Computed values

Cu on Si's site in 3C-SiC in F-43m (3C polytype, charge 0, spin 3/2, about Td symmetry) was studied in r2SCAN on HSE06 geometries, where its sum of C atomic spin populations equals 2.16 electrons, its sum of Cu atomic spin populations equals 0.69 electrons and its sum of Si atomic spin populations equals 0.15 electrons.